Q: What does r2SCAN give for Cs$_{2}$SrP$_{2}$O$_{7}$ [C2/c, monoclinic]?
A: The occupation n_5p per Cs atom is 5.9, the DOS-weighted average of E − E$_{VBM}$ over occupied Cs 5p states is -6.27 eV, the occupation n_3p per P atom is 1.1, the DOS-weighted average of E − E$_{VBM}$ over occupied P 3p states is -4.69 eV, the occupation n_2p per O atom is 5.1 and the DOS-weighted average of E − E$_{VBM}$ over occupied O 2p states is -2.27 eV.

Task: estimate the r2SCAN+rVV10 result for C11H10CuN4O5 [P-1].
Answer: occupation n_3d per Cu atom 9.3, DOS-weighted average of E − E$_{VBM}$ over occupied Cu 3d states -1.94 eV, occupation n_2p per C atom 2.4, DOS-weighted average of E − E$_{VBM}$ over occupied C 2p states -5.57 eV, occupation n_2p per O atom 4.8 and DOS-weighted average of E − E$_{VBM}$ over occupied O 2p states -3.62 eV

Q: What does r2SCAN give for Ca$_{2}$LaNi$_{2}$ intermetallic [C2/c, monoclinic]?
A: The width of the hyperbolic region is 0.00 eV and the average interband contribution to Im(ε) in the 800–2500 nm range is 34.

Task: estimate the r2SCAN result for the calcium scandium sulfide Ca$_{6}$ScS$_{8}$ [Fm$\bar{3}$m, cubic].
Answer: lightness (L*) 41, CIELAB red-green coordinate a* -2, CIE 1976 b* coordinate -6 and CIELAB chroma C* 6

Task: estimate the r2SCAN+U result for the silver iron fluoride Ag$_{7}$FeF$_{12}$ [R$\bar{3}$, rhombohedral].
Answer: C$_{11}$ 98.2 GPa, C$_{12}$ 72.3 GPa, C$_{13}$ 50.2 GPa, C$_{33}$ 54.7 GPa, C$_{44}$ 8.9 GPa and C$_{14}$ 0.5 GPa

Task: estimate the r2SCAN+rVV10 result for the potassium strontium phosphide KSrP [Pnma, orthorhombic].
Answer: electric field gradient (EFG) V$_{zz}$ at potassium nuclei -1.03 ×10²¹ V/m², η$_{Q}$(K) 0.36, K quadrupolar coupling constant C$_{Q}$ (absolute value) 1.51 MHz, highest nuclear quadrupole resonance frequency of potassium 0.770 MHz, electric field gradient (EFG) V$_{zz}$ at strontium nuclei 2.62 ×10²¹ V/m² and η$_{Q}$(Sr) 0.47

Task: estimate the r2SCAN shifted to the HSE06 gap result for HfNiSi [F-43m].
Answer: optical absorption coefficient for vertical transitions at a wavelength of 589 nm 36 per μm and ideal PCE at 0.5 μm absorber thickness (direct transitions only) 13.3 %

Q: What does r2SCAN give for Fe$_{2}$Co$_{3}$Pt$_{2}$ intermetallic [C2/m, monoclinic]?
A: The Fe spin moment magnitude (with SOC) is 3.12 μB, the Co spin moment magnitude (with SOC) is 2.02 μB, the Pt spin moment magnitude (with SOC) is 0.34 μB and the total spin mag. moment incl. SO coupling is 12.35 μB per formula unit.

Q: What does HSE06 give for C$_{14}$H$_{22}$O$_{8}$P$_{2}$S$_{2}$ [P$\bar{1}$, triclinic]?
A: The calculated band gap is 3.90 eV.

Q: What does r2SCAN+rVV10 give for HgSn$_{2}$Bi$_{2}$ intermetallic [C2/m, monoclinic]?
A: The occupation n_6s per Bi atom is 1.9, the centre of gravity of the occupied Bi 6s states with respect to the Fermi energy is -10.85 eV, the occupation n_6p per Bi atom is 3.2 and the centre of gravity of the occupied Bi 6p states with respect to the Fermi energy is -2.72 eV.

Q: What does HSE06 give for C$_{19}$H$_{14}$NOPS [P$\bar{1}$, triclinic]?
A: The calculated band gap is 4.06 eV.

Q: What does r2SCAN give for the sodium scandium fluoride Na$_{2}$ScF$_{5}$ [Cmcm, orthorhombic]?
A: The electron band mass is 5.70 m₀.

Q: What does r2SCAN+rVV10 shifted to the HSE06 gap give for tetragonal UCs4Se4 [I-42m]?
A: The refractive index for 589 nm light polarised normal to the c axis is 1.93 and the refractive index n$_{c}$ at 589 nm is 1.94.

Task: estimate the r2SCAN result for HfNb$_{4}$Mo$_{5}$ intermetallic [P4/mmm, tetragonal].
Answer: shear modulus G 61.3 GPa, E 167 GPa, Poisson's coefficient ν 0.37, theoretical density 10.1 g/cm^3, bulk modulus 209 GPa and universal elastic anisotropy (A$_{U}$) 0.95

Q: What does r2SCAN give for ScMn2 [Cmcm]?
A: The B$_{0}$ is 66 GPa.

Q: What does r2SCAN give for SrGa$_{2}$O$_{4}$ (strontium gallate) [P2$_{1}$/c, monoclinic]?
A: The effective mass of holes at 10° to the bc-plane normal is 16 m₀, the b-axis hole effective mass is 19 m₀ and the hole eff. mass (10° from c) is 32 m₀.